Computed values

Formula	Space group	Functional	Remark	Result
La2Ir4GaAs3	P-4m2	r2SCAN meta-GGA	-	wavelength of the dip in R(λ) 500 nm; dip reflectivity R_dip 42 %
RbCd2InCl6	C2/c	r2SCAN+rVV10	-	mean atomic volume 28.9 Å^3/atom
Sr3Mg2Al4	C2/m	r2SCAN meta-GGA	-	smallest aluminum–aluminum separation d_min 2.74 angstrom; first-neighbor distance r(Mg–Al) 2.85 angstrom; first-neighbor distance r(Sr–Al) 3.35 angstrom
Ti2CoB2	Cmmm	r2SCAN meta-GGA	-	incompressibility 209 GPa
ScPtGa4	Cmcm	r2SCAN meta-GGA	metallic, and in good metals electrons carry most of the heat	Pugh's ductility index (B/G) 2.78; longitudinal sound velocity 4.36 km s⁻¹; transverse wave speed c_T 2.15 km s⁻¹; average elastic wave velocity v_m 2.41 km s⁻¹; Debye temperature 278 K; minimum lattice thermal conductivity κ_min 0.72 W/mK
Cs2PuI6	Fm-3m	r2SCAN+rVV10	-	modulus of the Pu atomic spin moment with SO coupling 4.10 μB
Sc6SiSe5	C2/m	r2SCAN meta-GGA	-	C46 17.2 GPa
TlCuPuSe3	Cmcm	r2SCAN+rVV10	-	first-neighbor distance r(Cu–Se) 2.41 angstrom; first-neighbor distance r(Pu–Se) 2.81 angstrom; first-neighbor distance r(Tl–Se) 3.31 angstrom
MnFeCoGa	Pmmm	r2SCAN meta-GGA	-	resistivity–mean free path product along the worst axis 16.0 ×10⁻¹⁶ Ω m²; transport spin polarization P_t 18 %
La7ScAl8O24	Pm-3m	r2SCAN shifted to the HSE06 gap	-	refractive index n (λ → ∞) 2.05; ion-clamped dielectric constant 4.20; refractive index n (λ = 589 nm) 2.09; Abbe's number 35; photon energy at which the direct absorption coefficient reaches 1 μm⁻¹ 4.34 eV; calculated absorption onset relative to the band gap 0.21 eV
TiTaNiPt	P4mm	r2SCAN meta-GGA	-	average atomic basin volume of titanium from Bader analysis 9.8 Å³; average atomic basin volume of tantalum from Bader analysis 17.0 Å³; average atomic basin volume of nickel from Bader analysis 12.9 Å³; average atomic basin volume of platinum from Bader analysis 20.2 Å³
ZrZnGa	Pnma	r2SCAN meta-GGA	-	interband ε_2 at 0.5 eV 33; interband ε_2 at 0.75 eV 26; interband ε_2 at 1 eV 25; interband ε_2 at 1.25 eV 22; interband ε_2 at 1.5 eV 19; interband ε_2 at 2 eV 18